DFT results

Q: What does DFT (r2SCAN) give for the F-43m CdTe host with chlorine incorporated at 3.12% of the tellurium lattice positions (4.5×10²⁰ cm⁻³) (periodic doping, neutral charge state, lattice vectors held at pristine r2SCAN+rVV10 values, SOC off) (remark: not checked against measurements)?
A: The EV(doped) − EV(undoped) with the host cores aligned is -0.064 eV, the spectral weight PKm(k) of the valence band edge state is 95 %, the Cl character of the VBM is 0.4 %, the shift of the conduction band minimum on doping, referenced to the host atomic cores is -0.147 eV, the remaining spectral weight at the bottom of the conduction band is 94 % and the Cl contribution to the conduction band minimum is 1.4 %.

Task: estimate the PBEsol at r²SCAN's lattice result for the N–H complex (N(O)–H(i)) in cubic Y2O3 [Ia-3, cubic] (charge 0, C1 symmetry, local vibrational mode: the 2nd highest of 3, a bend or wag of H across its bond to N).
Answer: harmonic vibrational frequency 876 cm-1

Q: What does hybrid DFT (HSE06) give for the As–As complex (AsGe–AsGe) in rutile GeO2 (minimum-energy configuration at every charge state) (remark: not checked against measurements)?
A: The lowest principal value of the force dipole tensor at defect charge q = 0 (positive when it dilates the crystal) is 9.6 eV, the second-largest principal component of the elastic dipole tensor for charge state 0 (positive if the defect expands the lattice) is 15.4 eV and the largest principal value of the elastic dipole tensor in charge state 0 (positive for lattice expansion) is 21.3 eV.

Task: estimate the hybrid DFT (HSE06) result for an interstitial Pt atom (Pt(i)) in zincblende CdTe.
Answer: minimum Pt–Te interatomic distance in charge state +1 2.67 Å and minimum Pt–Te interatomic distance in charge state 0 2.73 Å

Task: estimate the DD-RSH-CAM result for Fe on C's site in Si2CN4 [Aea2] (remark: the carriers may be the host's own; a charge may not be stable; this method missed its lab check).
Answer: q_max (stable charge states) 2 e and lowest thermodynamically stable charge state -4 e

Q: What does harmonic transition-state theory on RPBE//rev-vdW-DF2 give for the reaction Rh(CH2CHCH2)(CO)2* → Rh(CH2CHCH2)(CO)* + CO* on Si-terminated MnP-type RhSi(011) (axes b < a < c) precovered with 7.6 CH3 per nm² (surface cell area 1.58 nm²) (remark: the layer rearranges into a higher form than its reference, and a lower one may exist; the barrier may be far too high, as the path may not begin at the reactant's lowest pose; the search may have missed a lower arrangement of the layer; may be too fast, as any rise to the separated fragments isn't counted; the reactant is unbound in this method, so this means little)?
A: The log10 of the forward rate constant in s⁻¹ at 200 °C is 5.8, the log10 of the forward rate constant in s⁻¹ at 300 °C is 7.1 and the log10 of the forward rate constant in s⁻¹ at 400 °C is 8.0.

Q: What does ωB97M-V/SMD//B3LYP-D4 with 12 explicit outer waters give for [Ti(SO4)(H2O)5]+ in water (octahedral, doublet, ligand bound by 1 sulfuryl O; ligand, in any protonation state: sulfate)?
A: The net IAO charge on the outer-sphere waters is 0.55 e.

Q: What does transition-state theory with Eckart tunneling on PW6B95-D3(BJ)//ωB97X-D3(BJ) give for the exchange reaction IrCl(CO)3(g) + Al(C2H5)3(g) → Ir(C2H5)(CO)3(g) + Al(C2H5)2Cl(g) (remark: not checked against measurements; overstated, as the saddle lies below the reactants)?
A: The log10(k∞/cm³ molecule⁻¹ s⁻¹) at 100 °C is -11.5, the log10(k∞/cm³ molecule⁻¹ s⁻¹) at 200 °C is -12.6, the log10(k∞/cm³ molecule⁻¹ s⁻¹) at 300 °C is -13.3 and the log10(k∞/cm³ molecule⁻¹ s⁻¹) at 400 °C is -13.7.